Si(100)-(2×1), with one H on each dimer atom, reaction Si-H* + MoO2Cl2 → Si-Cl* + MoHO2Cl (ligand's swap with surface hydrogen), 1.18 nm² cell | transition-state theory on HSE06-D3(BJ)//r²SCAN+rVV10 (remark: not checked against measurements) | common logarithm of the barrier-crossing frequency per free site, in s⁻¹, from the gas at 1 Torr and 100 °C: -4.4 | common logarithm of the barrier-crossing frequency per free site, in s⁻¹, from the gas at 1 Torr and 200 °C: -3.4 | common logarithm of the barrier-crossing frequency per free site, in s⁻¹, from the gas at 1 Torr and 300 °C: -2.7 | common logarithm of the barrier-crossing frequency per free site, in s⁻¹, from the gas at 1 Torr and 400 °C: -2.1 | log10 k_ads→TS (k in s⁻¹) at 100 °C: -0.4 | log10 k_ads→TS (k in s⁻¹) at 200 °C: 2.3
F/SiO2(0001) (α-quartz, F coverage 9.7 nm⁻²), etch step (*O)2SiF2 + CF2(g) → (*O)SiF2-CF2-*O (CF2 inserting into the Si-O back bond), 1.44 nm² cell | transition-state theory on r²SCAN+rVV10 (remark: this method missed its lab check on barriers) | log10 of the elementary-step rate per free surface site in s⁻¹ from the gas at p = 1 Torr and T = 25 °C: -8.4 | log10 of the elementary-step rate per free surface site in s⁻¹ from the gas at p = 1 Torr and T = 250 °C: -4.6 | log10 of the elementary-step rate per free surface site in s⁻¹ from the gas at p = 1 Torr and T = 600 °C: -2.4 | log10 of the elementary-step rate constant in s⁻¹ from the adsorbed state at T = 25 °C: -1.6 | log10 of the elementary-step rate constant in s⁻¹ from the adsorbed state at T = 250 °C: 3.6